DFT results

## Sc3RuGa3Ge2 [P-62m]
DFT-r2SCAN results
electronic density of states at the Fermi level N(E$_F$): 0.25 per eV per atom

## K6InS4 [P63mc]
r²SCAN+rVV10 results
electronic density of states at the Fermi level N(E$_F$): 0.12 per eV per atom

## tetragonal GaZnV [P4/nmm]
DFT-r2SCAN results
electronic density of states at the Fermi level N(E$_F$): 0.44 per eV per atom

## orthorhombic GaSiP$_3$ [Pnma]
DFT-r2SCAN results
electronic density of states at the Fermi level N(E$_F$): 0.026 per eV per atom

## orthorhombic Ce2AgS4 [Fdd2]
DFT-r2SCAN results
electronic density of states at the Fermi level N(E$_F$): 1.06 per eV per atom

## orthorhombic GaInCu [Pmmm]
DFT-r2SCAN results
electronic density of states at the Fermi level N(E$_F$): 0.27 per eV per atom

## monoclinic RhFe$_4$ [C2/m]
DFT-r2SCAN results
electronic density of states at the Fermi level N(E$_F$): 0.42 per eV per atom

## tetragonal ordered Ni$_3$Sn$_{0.2}$Ge$_{0.8}$ [P4/mmm]
DFT-r2SCAN results
electronic density of states at the Fermi level N(E$_F$): 0.46 per eV per atom

## TiNiPdCu [I-4m2]
DFT-r2SCAN results
electronic density of states at the Fermi level N(E$_F$): 0.43 per eV per atom

## TaRu3P2 [Pmc21]
DFT-r2SCAN results
electronic density of states at the Fermi level N(E$_F$): 0.54 per eV per atom

## tetragonal Mn$_2$La$_2$SrO$_7$ [I4/mmm]
r²SCAN+U results
electronic density of states at the Fermi level N(E$_F$): 0.080 per eV per atom

## tetragonal SnAl$_3$Hf$_{12}$ [P4/mmm]
DFT-r2SCAN results
electronic density of states at the Fermi level N(E$_F$): 0.72 per eV per atom

## monoclinic Sc$_6$C$_2$PSe$_3$ [C2/m]
DFT-r2SCAN results
electronic density of states at the Fermi level N(E$_F$): 0.20 per eV per atom

## tetragonal Ru$_2$BaGe$_2$B [P4/mmm]
DFT-r2SCAN results
electronic density of states at the Fermi level N(E$_F$): 0.27 per eV per atom

## rhombohedral Nb$_4$Ba$_5$LiO$_{15}$ [R$\bar{3}$m]
DFT-r2SCAN results
electronic density of states at the Fermi level N(E$_F$): 0.11 per eV per atom

## monoclinic ReK$_2$S$_4$ [P2$_1$/m]
r²SCAN+rVV10 results
electronic density of states at the Fermi level N(E$_F$): 0.41 per eV per atom

## tetragonal CoTi$_2$B$_2$ [P4/mbm]
DFT-r2SCAN results
electronic density of states at the Fermi level N(E$_F$): 0.39 per eV per atom

## LaNiRu2Ga4 [R-3m]
DFT-r2SCAN results
electronic density of states at the Fermi level N(E$_F$): 0.56 per eV per atom

## KCr2F12 [P-1]
r²SCAN+U+rVV10 results
electronic density of states at the Fermi level N(E$_F$): 0.49 per eV per atom

## Pt4Au2Si7 [C2/m]
DFT-r2SCAN results
electronic density of states at the Fermi level N(E$_F$): 0.16 per eV per atom

## tetragonal Sc$_3$As$_2$Te [I4/mmm]
DFT-r2SCAN results
electronic density of states at the Fermi level N(E$_F$): 0.32 per eV per atom

## cubic Be$_{13}$Eu [Fm$\bar{3}$c]
DFT-r2SCAN results
electronic density of states at the Fermi level N(E$_F$): 0.24 per eV per atom

## hexagonal Hf$_3$B$_2$Bi [P6$_3$/mmc]
DFT-r2SCAN results
electronic density of states at the Fermi level N(E$_F$): 0.26 per eV per atom

## hexagonal FeNbGe [P$\bar{6}$2m]
DFT-r2SCAN results
electronic density of states at the Fermi level N(E$_F$): 0.52 per eV per atom

## rhombohedral Ga$_2$Li$_2$KGe$_2$ [R$\bar{3}$m]
DFT-r2SCAN results
electronic density of states at the Fermi level N(E$_F$): 0.17 per eV per atom

## monoclinic RhY$_6$Se$_3$S$_2$ [C2/m]
DFT-r2SCAN results
electronic density of states at the Fermi level N(E$_F$): 0.40 per eV per atom

## orthorhombic EuSi$_6$ [Cmcm]
DFT-r2SCAN results
electronic density of states at the Fermi level N(E$_F$): 0.30 per eV per atom

## La2Ir4GaSi3 [P-4m2]
DFT-r2SCAN results
electronic density of states at the Fermi level N(E$_F$): 0.58 per eV per atom

## Zr4CuAl2 [I4mm]
DFT-r2SCAN results
electronic density of states at the Fermi level N(E$_F$): 0.67 per eV per atom

## cubic Co$_2$GeS$_4$ [Fd$\bar{3}$m]
DFT-r2SCAN results
electronic density of states at the Fermi level N(E$_F$): 0.37 per eV per atom

## tetragonal Zn$_5$Pd$_2$Ir [I4/mmm]
DFT-r2SCAN results
electronic density of states at the Fermi level N(E$_F$): 0.25 per eV per atom

## Zr5Si2Bi2 [Cmce]
DFT-r2SCAN results
electronic density of states at the Fermi level N(E$_F$): 0.65 per eV per atom